DFT results

When orthorhombic FrInTe (space group Cmcm) is calculated with r²SCAN+rVV10, the absorption cross section per unit volume of a small sphere in water from 400 to 700 nm is 6.2 μm²/μm³ and the absorption cross section per unit volume of a small sphere in water from 700 to 1350 nm is 8.4 μm²/μm³. We ran r2SCAN on PtAlO2 (space group P63/mmc) and found that its absorption cross section per unit volume of a small sphere in water from 400 to 700 nm is 22 μm²/μm³ and its absorption cross section per unit volume of a small sphere in water from 700 to 1350 nm is 6.1 μm²/μm³. When rhombohedral Sr₂NiZn (space group R3m) is calculated with r²SCAN+rVV10, the absorption cross section per unit volume of a small sphere in water from 400 to 700 nm is 34 μm²/μm³ and the absorption cross section per unit volume of a small sphere in water from 700 to 1350 nm is 9.2 μm²/μm³. When tetragonal Ga₂SnSb (space group I4̄2d) is calculated with r²SCAN+rVV10, the absorption cross section per unit volume of a small sphere in water from 400 to 700 nm is 11 μm²/μm³ and the absorption cross section per unit volume of a small sphere in water from 700 to 1350 nm is 14 μm²/μm³. When trigonal Nb₃GaCN (space group P3̄m1) is calculated with r2SCAN, the absorption cross section per unit volume of a small sphere in water from 400 to 700 nm is 13 μm²/μm³ and the absorption cross section per unit volume of a small sphere in water from 700 to 1350 nm is 3.8 μm²/μm³. When cubic ZrNi₄Ga (space group F4̄3m) is calculated with r2SCAN, the absorption cross section per unit volume of a small sphere in water from 400 to 700 nm is 13 μm²/μm³ and the absorption cross section per unit volume of a small sphere in water from 700 to 1350 nm is 4.5 μm²/μm³. We ran r2SCAN on monoclinic Rh₃As₂ (space group P2₁/m) and found that its absorption cross section per unit volume of a small sphere in water from 400 to 700 nm is 13 μm²/μm³ and its absorption cross section per unit volume of a small sphere in water from 700 to 1350 nm is 4.9 μm²/μm³. We ran r2SCAN on orthorhombic Ni₄GaSi (space group Pmc2₁) and found that its absorption cross section per unit volume of a small sphere in water from 400 to 700 nm is 21 μm²/μm³ and its absorption cross section per unit volume of a small sphere in water from 700 to 1350 nm is 4.6 μm²/μm³. We ran r2SCAN on TiVSi (space group Pnma) and found that its absorption cross section per unit volume of a small sphere in water from 400 to 700 nm is 13 μm²/μm³ and its absorption cross section per unit volume of a small sphere in water from 700 to 1350 nm is 5.0 μm²/μm³. We ran r2SCAN on orthorhombic Ti₄VIr₃ (space group Pmmm) and found that its absorption cross section per unit volume of a small sphere in water from 400 to 700 nm is 11 μm²/μm³ and its absorption cross section per unit volume of a small sphere in water from 700 to 1350 nm is 3.3 μm²/μm³. When Ni4Pt (space group I4/m) is calculated with r2SCAN, the absorption cross section per unit volume of a small sphere in water from 400 to 700 nm is 13 μm²/μm³ and the absorption cross section per unit volume of a small sphere in water from 700 to 1350 nm is 3.2 μm²/μm³. When tetragonal ordered Hf₀.₇₅Zr₀.₂₅Pt₃ (space group P4/mmm) is calculated with r2SCAN, the absorption cross section per unit volume of a small sphere in water from 400 to 700 nm is 6.7 μm²/μm³ and the absorption cross section per unit volume of a small sphere in water from 700 to 1350 nm is 1.2 μm²/μm³. We ran r2SCAN on YbH2P2O7 (space group C2/c) and found that its absorption cross section per unit volume of a small sphere in water from 400 to 700 nm is 4.5 μm²/μm³ and its absorption cross section per unit volume of a small sphere in water from 700 to 1350 nm is 0.20 μm²/μm³. When cubic Cs₃Pb₄F₁₂ (space group Im3̄m) is calculated with r2SCAN, the absorption cross section per unit volume of a small sphere in water from 400 to 700 nm is 0.39 μm²/μm³ and the absorption cross section per unit volume of a small sphere in water from 700 to 1350 nm is 3.1 μm²/μm³. When trigonal Ca₂AgAu₆ (space group P3̄m1) is calculated with r2SCAN, the absorption cross section per unit volume of a small sphere in water from 400 to 700 nm is 29 μm²/μm³ and the absorption cross section per unit volume of a small sphere in water from 700 to 1350 nm is 4.0 μm²/μm³. When tetragonal Ca₂Pd₄ZnSn₃ (space group P4̄m2) is calculated with r2SCAN, the absorption cross section per unit volume of a small sphere in water from 400 to 700 nm is 35 μm²/μm³ and the absorption cross section per unit volume of a small sphere in water from 700 to 1350 nm is 4.6 μm²/μm³. When V3Mo3Si2 (space group Pmm2) is calculated with r2SCAN, the absorption cross section per unit volume of a small sphere in water from 400 to 700 nm is 8.6 μm²/μm³ and the absorption cross section per unit volume of a small sphere in water from 700 to 1350 nm is 3.1 μm²/μm³. We ran r2SCAN on tetragonal BaMg₂PdGa (space group P4/mmm) and found that its absorption cross section per unit volume of a small sphere in water from 400 to 700 nm is 15 μm²/μm³ and its absorption cross section per unit volume of a small sphere in water from 700 to 1350 nm is 6.5 μm²/μm³. When hexagonal CaAu₂ (space group P6₃/mmc) is calculated with r2SCAN, the absorption cross section per unit volume of a small sphere in water from 400 to 700 nm is 22 μm²/μm³ and the absorption cross section per unit volume of a small sphere in water from 700 to 1350 nm is 12 μm²/μm³. We ran r2SCAN on CaPd8Al4 (space group I4/mmm) and found that its absorption cross section per unit volume of a small sphere in water from 400 to 700 nm is 20 μm²/μm³ and its absorption cross section per unit volume of a small sphere in water from 700 to 1350 nm is 4.8 μm²/μm³. We ran r2SCAN on trigonal CaYNi₂As₂ (space group P3̄m1) and found that its absorption cross section per unit volume of a small sphere in water from 400 to 700 nm is 25 μm²/μm³ and its absorption cross section per unit volume of a small sphere in water from 700 to 1350 nm is 8.7 μm²/μm³. We ran r2SCAN on RhPd3Cu2 (space group P4/mmm) and found that its absorption cross section per unit volume of a small sphere in water from 400 to 700 nm is 15 μm²/μm³ and its absorption cross section per unit volume of a small sphere in water from 700 to 1350 nm is 3.2 μm²/μm³. When monoclinic La₅YN₅ (space group C2/m) is calculated with r2SCAN, the absorption cross section per unit volume of a small sphere in water from 400 to 700 nm is 12 μm²/μm³ and the absorption cross section per unit volume of a small sphere in water from 700 to 1350 nm is 21 μm²/μm³. When TaFeRu2 (space group P4/mmm) is calculated with r2SCAN, the absorption cross section per unit volume of a small sphere in water from 400 to 700 nm is 7.7 μm²/μm³ and the absorption cross section per unit volume of a small sphere in water from 700 to 1350 nm is 2.8 μm²/μm³. When monoclinic PdIn₃Sn (space group C2/m) is calculated with r2SCAN, the absorption cross section per unit volume of a small sphere in water from 400 to 700 nm is 10 μm²/μm³ and the absorption cross section per unit volume of a small sphere in water from 700 to 1350 nm is 2.6 μm²/μm³. We ran r2SCAN on orthorhombic Y₃Pd₃Ga₂ (space group Cmcm) and found that its absorption cross section per unit volume of a small sphere in water from 400 to 700 nm is 27 μm²/μm³ and its absorption cross section per unit volume of a small sphere in water from 700 to 1350 nm is 4.5 μm²/μm³. We ran r2SCAN on tetragonal ScCo₄P₂ (space group P4₂/mnm) and found that its absorption cross section per unit volume of a small sphere in water from 400 to 700 nm is 16 μm²/μm³ and its absorption cross section per unit volume of a small sphere in water from 700 to 1350 nm is 3.9 μm²/μm³. When rhombohedral Fe₆CoNi (space group R3̄m) is calculated with r2SCAN, the absorption cross section per unit volume of a small sphere in water from 400 to 700 nm is 16 μm²/μm³ and the absorption cross section per unit volume of a small sphere in water from 700 to 1350 nm is 4.5 μm²/μm³. We ran r2SCAN on orthorhombic Ag₆InSb (space group Pmm2) and found that its absorption cross section per unit volume of a small sphere in water from 400 to 700 nm is 16 μm²/μm³ and its absorption cross section per unit volume of a small sphere in water from 700 to 1350 nm is 4.3 μm²/μm³. We ran r2SCAN on Y4ZrRh5 (space group P4/mmm) and found that its absorption cross section per unit volume of a small sphere in water from 400 to 700 nm is 21 μm²/μm³ and its absorption cross section per unit volume of a small sphere in water from 700 to 1350 nm is 6.6 μm²/μm³. We ran r2SCAN on orthorhombic Fe₃Sn (space group Pmmn) and found that its absorption cross section per unit volume of a small sphere in water from 400 to 700 nm is 17 μm²/μm³ and its absorption cross section per unit volume of a small sphere in water from 700 to 1350 nm is 6.2 μm²/μm³. When Sc3Pd2Zn9 (space group Immm) is calculated with r2SCAN, the absorption cross section per unit volume of a small sphere in water from 400 to 700 nm is 23 μm²/μm³ and the absorption cross section per unit volume of a small sphere in water from 700 to 1350 nm is 4.0 μm²/μm³.